Calculated properties

We ran RPBE on Ge at the fcc Ir Σ5 (310)[001] symmetric tilt GB (0.94 nm² per solute atom) (remark: only its sign in r2SCAN was checked against measurements) and found that its effect of solute on work of separation, per solute atom, Rice-Wang (positive = cohesion-enhancing, negative = embrittling), without solute rearrangement to other surface sites is -0.55 eV. We ran DFT-r2SCAN on Y at the symmetric Σ7 [-111] tilt grain boundary on the (321) plane in bcc Mo (0.93 nm² per solute atom) (remark: only its sign was checked against measurements) and found that its change in Griffith work of interfacial separation per solute atom (Rice-Wang, negative if embrittling), solute at the energetically preferred site on either fracture surface is -1.32 eV and its areal change in separation energy caused by the solute, for the most favorable site on either fracture surface is -0.23 J/m^2. We ran DFT-PBEsol on P segregant at the Ti-terminated Cu(111)/TiN(111) coincidence interface (area per solute 0.66 nm², supercell with 4:3 surface cells, rotation angle 30°, in-plane strains in TiN of -2.4% and -2.4%) (remark: the same calculation in r2SCAN missed its lab check; an idealized interface, with no sites tried inside the TiN; the conductor would break within itself first) and found that its Rice-Wang change in work of separation per solute atom, solute on the Cu fracture surface (negative if embrittling) is -0.01 eV. When Ru substituting for W at the (211) twin boundary in C11b WSi<sub>2</sub> (0.85 nm² per solute atom) is calculated with DFT-r2SCAN (remark: not checked against measurements), the change in Griffith work of interfacial separation per solute atom (Rice-Wang, negative if embrittling), solute at the energetically preferred site on either fracture surface is -1.18 eV, the areal change in separation energy caused by the solute, for the most favorable site on either fracture surface is -0.22 J/m^2 and the fracture-surface segregation energy, lowest over the sites of both surfaces, relative to substitutional solute in bulk WSi<sub>2</sub> (negative = attractive) is -1.92 eV. When Sn_Si at the (131) twin boundary in C54 TiSi<sub>2</sub> (one solute per 0.73 nm² of boundary, lattice parameters ordered a < b < c) is calculated with DFT-PBEsol (remark: not checked against measurements), the change in Griffith work of interfacial separation per solute atom (Rice-Wang, negative if embrittling), solute at the energetically preferred site on either fracture surface is -1.38 eV. When silicon at the coincidence-lattice interface of rhodium (111) with the oxygen-terminated (0001) face of α-quartz SiO<sub>2</sub> (area per solute 0.81 nm², supercell with 13:4 surface cells, rotation angle 13.9°, in-plane strains in SiO<sub>2</sub> of -1.5% and -1.5%) is calculated with DFT-r2SCAN (remark: this method missed its lab check; an idealized interface, with no sites tried inside the SiO2; may depend strongly on the coverage; the host has moments that may be an artifact; the fracture surfaces are metastable; the bare oxygen-rich face may have a lower form), the Rice-Wang change in work of separation per solute atom, solute on the Rh fracture surface (negative if embrittling) is 1.72 eV and the ΔW<sub>sep</sub> per unit area, solute staying with the Rh slab on separation is 0.34 J/m^2. When Ti at the Σ13 (510)[001] symmetric tilt grain boundary in fcc Al (one solute atom per 1.22 nm²) is calculated with DFT-PBEsol (remark: only its sign in r2SCAN was checked against measurements; may depend on the cell's size), the effect of solute on work of separation, per solute atom, Rice-Wang (positive = cohesion-enhancing, negative = embrittling), without solute rearrangement to other surface sites is 1.22 eV. We ran DFT-PBEsol on Cl at the coincidence interface of Cu(111) with W(110) (one solute atom per 1.11 nm², matched at 10:8 surface cells, rotated by 5.3°, W strained by -0.3% and -2.3%) (remark: the same calculation in r2SCAN missed its lab check; an idealized interface, with no sites tried inside the W; the conductor would break within itself first) and found that its Rice-Wang change in work of separation per solute atom, solute on the Cu fracture surface (negative if embrittling) is -3.31 eV. We ran DFT-r2SCAN on Mg at the coincidence interface of Mo(110) with Ta-terminated WC-type TaN(0001) (one solute atom per 1.05 nm², matched at 15:14 surface cells, rotated by 0.4°, TaN strained by 1.4% and -0.7%) (remark: this method missed its lab check; an idealized interface, with no sites tried inside the TaN; the host has moments that may be an artifact) and found that its Rice-Wang change in work of separation per solute atom, solute on the Mo fracture surface (negative if embrittling) is -1.19 eV and its ΔW<sub>sep</sub> per unit area, solute staying with the Mo slab on separation is -0.18 J/m^2. When F segregated to the coincidence interface between Ru(0001) and O-terminated alpha-quartz SiO<sub>2</sub>(0001) (area per solute 0.82 nm², supercell with 13:4 surface cells, rotation angle 13.9°, in-plane strains in SiO<sub>2</sub> of -0.9% and -0.9%) is calculated with RPBE (remark: the same calculation in r2SCAN missed its lab check; an idealized interface, with no sites tried inside the SiO2; a lower, rearranged form isn't counted; may depend strongly on the coverage; the fracture surfaces are metastable; the bare oxygen-rich face may have a lower form), the Rice-Wang change in work of separation per solute atom, solute on the Ru fracture surface (negative if embrittling) is -1.17 eV. When interstitial O at the Σ3 (111)[1-10] symmetric tilt grain boundary in CsCl-type RuAl (one solute atom per 0.62 nm²) is calculated with DFT-PBEsol (remark: not checked against measurements; the fracture surfaces are metastable), the change in Griffith work of interfacial separation per solute atom (Rice-Wang, negative if embrittling), solute at the energetically preferred site on either fracture surface is -1.77 eV. We ran DFT-r2SCAN on titanium substituted for silicon at the Σ11 (113)[1-10] symmetrical tilt grain boundary in fluorite-structured NiSi<sub>2</sub> (0.72 nm² per solute atom) (remark: not checked against measurements; the cut leaves faces that lie above the crystal's plain ones) and found that its change in Griffith work of interfacial separation per solute atom (Rice-Wang, negative if embrittling), solute at the energetically preferred site on either fracture surface is 1.26 eV, its areal change in separation energy caused by the solute, for the most favorable site on either fracture surface is 0.28 J/m^2 and its fracture-surface segregation energy, lowest over the sites of both surfaces, relative to substitutional solute in bulk NiSi<sub>2</sub> (negative = attractive) is -0.07 eV.